First-principles data

At the r2SCAN on HSE06 geometries level, the V_C-Hᵢ complex in 3C-SiC (3C polytype, charge 0, spin 1/2, about C2v symmetry, nucleus: C with 4 Si at 1.89 Å, 1.89 Å from the atom with the most spin, mean of 2 alike) shows a net spin on the atom (in its Voronoi cell) of 0.049 electrons.
At the DFT-HSE06 level, the Moᵢ defect in Si (charge +1, spin 1/2, about C3v symmetry, nucleus: Si with 4 Si at 2.36 to 2.37 Å, 5.93 Å from the atom with the most spin, mean of 3 alike) (remark: sensitive to the k-mesh) shows a net spin on the atom (in its Voronoi cell) of 0.007 electrons, a net s spin on the atom (in its PAW sphere) of 0.001 electrons and a net p spin on the atom (in its PAW sphere) of 0.003 electrons.
At the r2SCAN on HSE06 geometries level, the As_Si-V_O complex in quartz (SiO₂) (P3₂21, No. 154) (charge 0, spin 1/2, about C1 symmetry, nucleus: Si with 3 O at 1.62 to 1.63 Å, with the most spin) shows a net spin on the atom (in its Voronoi cell) of 0.518 electrons.
According to DFT-HSE06, the V_Si-Hᵢ complex in sinoite (Si₂N₂O) (charge -2, spin 1/2, about C1 symmetry, nucleus: Si with 1 O at 1.62 Å and 3 N at 1.69 to 1.75 Å, 1.69 Å from the atom with the most spin) has a net spin on the atom (in its Voronoi cell) of 0.001 electrons, a net s spin on the atom (in its PAW sphere) of -0.004 electrons, a net p spin on the atom (in its PAW sphere) of -0.006 electrons and a net d spin on the atom (in its PAW sphere) of 0.008 electrons.
According to PBEsol on HSE06 geometries, the Fe_Ti defect in rutile (TiO₂) (charge +2, spin 2, about Cs symmetry, nucleus: Fe with 6 O at 1.76 to 1.91 Å, part of the defect and with the most spin) has a net spin on the atom (in its Voronoi cell) of 2.173 electrons.
At the r2SCAN on HSE06 geometries level, the Ptᵢ defect in β-Si₃N₄ (P6₃/m, No. 176) (charge +1, spin 1/2, about Ci symmetry, nucleus: Si with 4 N at 1.73 to 1.74 Å, 5.65 Å from the atom with the most spin, mean of 2 alike) shows a net spin on the atom (in its Voronoi cell) of 0.000 electrons.
At the DD-PBE0 on HSE06 geometries level, interstitial Fe in zinc-blende SiGe (F-43m) (an ordered alloy, charge 0, spin 1, about Td symmetry, nucleus: Ge with 4 Si at 2.39 to 2.42 Å and 1 Fe at 2.80 Å, 2.8 Å from the atom with the most spin, mean of 6 alike) shows a net spin on the atom (in its Voronoi cell) of -0.022 electrons.
According to r2SCAN on HSE06 geometries, the As_O defect in monoclinic HfO₂ (P2₁/c, No. 14) (charge 0, spin 1/2, on the O site with 3 Hf at a mean 2.08 Å, about C1 symmetry, nucleus: Hf with 6 O at 2.02 to 2.24 Å and 1 As at 2.79 Å, 2.79 Å from the atom with the most spin) (remark: this charge is never the stable one) has a net spin on the atom (in its Voronoi cell) of 0.039 electrons.